Q: What does PBEsol give for a (111) slab of Ni3Fe (slab thickness of about 8 Å)?
A: The magnetization M is 1.18 μ_B/atom.

Task: estimate the rSCAN result for Ni3Ag (space group Pm-3m).
Answer: magnetization M 0.40 μ_B/atom

Q: What does PBEsol give for a (110) slab of W (tungsten) (thickness ≈ 11 Å, Ti substituted for the outermost W)?
A: The magnetization M is 0.15 μ_B/atom.

Q: What does PBE give for the (101) face of BaCr2As2 (space group I4/mmm) (3.8 Å thick) (remark: not the ground state)?
A: The magnetization M is 1.60 μ_B/atom.

Task: estimate the LDA result for the (100) surface of TiVO4 (space group I-4m2) (5.7 Å film).
Answer: magnetization M 0.13 μ_B/atom

Task: estimate the LDA result for MnFeSSe (space group Pmm2) (remark: doubtful).
Answer: magnetization M 0.35 μ_B/atom

Task: estimate the PBEsol result for the (10-10) surface of Fe2Ni (space group P-3m1) (3.5 Å film).
Answer: magnetization M 2.20 μ_B/atom

Task: estimate the PBEsol result for a (110) slab of TiAu (thickness ≈ 7 Å, Pt substituted for the outermost Au).
Answer: magnetization M 0.20 μ_B/atom

Task: estimate the PBE+U result for CrI2 (space group Cmc21).
Answer: magnetization M 1.33 μ_B/atom

Q: What does PBE give for Pt3Ni4 (space group C2/m)?
A: The magnetization M is 0.55 μ_B/atom.

Q: What does PBE give for the (10-10) face of RhCo (space group R-3m) (6.1 Å thick)?
A: The magnetization M is 1.31 μ_B/atom.

Task: estimate the PBEsol result for the (100) face of Fe2CoNi (space group Pmma) (3.5 Å thick).
Answer: magnetization M 2.03 μ_B/atom

Q: What does r2SCAN give for RuFe2Ni (space group P4/mmm)?
A: The magnetization M is 2.08 μ_B/atom.

Task: estimate the PBEsol result for the (010) surface of PtNiCu2 (space group C2/m) (6.6 Å film).
Answer: magnetization M 0.11 μ_B/atom

Task: estimate the RPBE result for the (101) face of SrCo2As2 (space group I4/mmm) (3.8 Å thick).
Answer: magnetization M 0.40 μ_B/atom

Q: What does PBE give for the (010) surface of CoFe (space group P21/m) (16.0 Å film)?
A: The magnetization M is 2.25 μ_B/atom.